PBEsol on rescaled r2SCAN geometries predicts that I trapped at a vacancy of O in IrO2 in P42/mnm (I next to 4 Ir and 6 O, including the vacancy's formation, I taken from HI with release of H2, removed O referred to the pure element) (remark: not checked against measurements) has a dissolution energy neglecting zero-point vibrations of 7.21 eV and an E_sol incl. r2SCAN ZPE of 7.25 eV.

RPBE on r2SCAN geometries gives interstitial Y in amorphous Ni55W45 (initial guess: largest voids, structure relaxed, mean across sites) (remark: not checked against measurements; a learned potential made the glass) a heat of solution relative to bulk Y of 0.72 eV.

RPBE on r2SCAN geometries gives Au on C's site in ZrC in Fm-3m (remark: not checked against measurements) a heat of solution of gold (references: bulk Au, diamond-phase carbon) of 3.63 eV.

r²SCAN gives a Mg_{Mo} center in MoN in Pnma (remark: not checked against measurements; the perfect host can distort, which makes this less sure) a defect formation energy of dissolved Mg, chemical potentials fixed by bulk Mg and bulk Mo of -0.76 eV.

PBEsol on rescaled r2SCAN geometries predicts that C trapped at a vacancy of B in TaB2 in P6/mmm (C next to 3 B, including the vacancy's formation, C taken from diamond, removed B referred to the pure element) (remark: not checked against measurements; the real crystal is probably full of vacancies, unlike this ideal one) has a dissolution energy neglecting zero-point vibrations of 2.83 eV.

r²SCAN gives a K_{Mo} center in MoP in P-6m2 (rich limits from the elemental reference phases or the onset of spontaneous vacancy formation, neglecting secondary compound phases) (remark: not checked against measurements) a defect formation energy of dissolved K, Mo-rich chemical potentials, bulk K reference of 5.31 eV and a defect formation energy of dissolved K, P-rich chemical potentials, bulk K reference of 3.90 eV.

PBEsol on rescaled r2SCAN geometries gives interstitial C in W in Pm-3n (most stable site, C next to 5 W, C taken from diamond) (remark: the same calculation in r2SCAN missed its lab check on heats of solution) a dissolution energy neglecting zero-point vibrations of 1.80 eV.

optB86b-vdW on r2SCAN geometries gives a Co_{Ru} center in Ru2Al3 in I4/mmm (remark: not checked against measurements) a defect formation energy of dissolved Co, chemical potentials fixed by bulk Co and bulk Ru of 0.45 eV.

HSE06 on r2SCAN geometries gives an extra Ca atom in PSG with P:Si = 1:8 (charge state +2, EF at midgap, averaged over the lowest-energy site of each cell) (remark: not checked against measurements; the glass is a bond-switching model) a solution energy relative to a free calcium atom of -4.57 eV.

r2SCAN+rVV10 on rescaled r2SCAN geometries gives fluorine trapped by the niobium vacancy in NbC in Fm-3m (F in V_Nb (5 Nb, 7 C nearby), displaced host C, solution energy with vacancy formation, F from HF, H2 released, μ_Nb = elemental Nb) (remark: not checked against measurements; the defect's cell may have distorted, which slightly raises its energy) a dissolution energy neglecting zero-point vibrations of 5.18 eV and an E_sol incl. r2SCAN ZPE of 5.11 eV.

optB86b-vdW on r2SCAN geometries gives Ti on Si's site in RuSi in Pm-3m (rich limits set by the pure elements or spontaneous vacancies, ignoring other compounds) (remark: not checked against measurements) a defect formation energy of dissolved Ti, Ru-rich chemical potentials, bulk Ti reference of -1.48 eV and a defect formation energy of dissolved Ti, Si-rich chemical potentials, bulk Ti reference of -0.88 eV.

optB86b-vdW on r2SCAN geometries gives interstitial Ta in W2C in P-31m (remark: not checked against measurements; it pushes an atom of W off its site) a heat of solution of Ta from bulk tantalum of 5.14 eV.

optB86b-vdW on r2SCAN geometries gives a Sb_{Ni} center in Ni2Si in Pnma (lowest-energy inequivalent site) (remark: not checked against measurements) a defect formation energy of dissolved Sb, chemical potentials fixed by bulk Sb and bulk Ni of 4.18 eV.

RPBE on rescaled r2SCAN geometries predicts that bromine trapped by the nickel vacancy in Ni2Al3 in P-3m1 (Br coordination: 7 Al, incl. E_f(V_Ni) vs. elemental Ni, Br source: HBr, H2 released) (remark: not checked against measurements) has a dissolution energy neglecting zero-point vibrations of 4.36 eV and an E_sol incl. r2SCAN ZPE of 4.37 eV.

PBEsol on r2SCAN geometries gives a Be_{Ru} center in RuAl in Pm-3m (remark: not checked against measurements) a defect formation energy of dissolved Be, chemical potentials fixed by bulk Be and bulk Ru of 0.86 eV.

r2SCAN on r2SCAN+rVV10 geometries predicts that one Kr atom in amorphous MgSiO3 (at one cell's lowest site, centred 2.23 Å from the nearest atom of the undisturbed glass, closest contact Kr to O 2.92 Å) (remark: not checked against measurements; a learned potential made the glass; bonds of the glass change) has a solution energy (relative to the free gas, negative if bound) of 0.68 eV.